Crystal  Case  Method  Remark  Result
nonpolar o-phase (Pbcn) HfO2 (100) film with 6 layers of metal ions and vacuum on both sides  indexed with a = 4.9 Å, b = 5.7 Å, c = 5.2 Å, clean slab biaxially strained by -3%  r2SCAN+rVV10  not checked against measurements; the film left that phase as it relaxed, and what it became depends on the search  spacing between cation layers 1 and 2 (counted from the surface, mean of both faces) 2.206 Å; spacing between cation layers 2 and 3 (counted from the surface, mean of both faces) 2.761 Å; spacing between cation layers 3 and 4 (counted from the surface, mean of both faces) 2.246 Å
freestanding Hf0.5Zr0.5O2 membrane with (100) faces and 4 cation layers, derived from the polar oIII polymorph (Pca2_1)  polar c axis, layer-by-layer Hf/Zr ordering, no adsorbates  r2SCAN+rVV10  not checked against measurements; it may have no barrier to the lower form; only metastable  spacing between cation layers 1 and 2 (counted from the polarization's positive face) 2.660 Å; spacing between cation layers 2 and 3 (counted from the polarization's positive face) 2.671 Å; spacing between cation layers 3 and 4 (counted from the polarization's positive face) 2.676 Å
freestanding ZrO2 membrane with (001) faces and 8 cation layers, derived from the polar oIII polymorph (Pca2_1)  2 adsorbed H2O per face in a 27 Å² cell, negative face given 1 H⁺ taken from the positive face, polar direction c  r2SCAN+rVV10  not checked against measurements  spacing between cation layers 1 and 2 (counted from the polarization's positive face) 2.535 Å; spacing between cation layers 2 and 3 (counted from the polarization's positive face) 2.527 Å; spacing between cation layers 3 and 4 (counted from the polarization's positive face) 2.537 Å; spacing between cation layers 4 and 5 (counted from the polarization's positive face) 2.538 Å; spacing between cation layers 5 and 6 (counted from the polarization's positive face) 2.537 Å; spacing between cation layers 6 and 7 (counted from the polarization's positive face) 2.546 Å